When Hf3Rh2CuGaAl2 in Cm is calculated with vdW-DF-cx, the D(E) averaged from about 0.4 eV below to about 0.4 eV above EF is 0.376 states/eV per atom.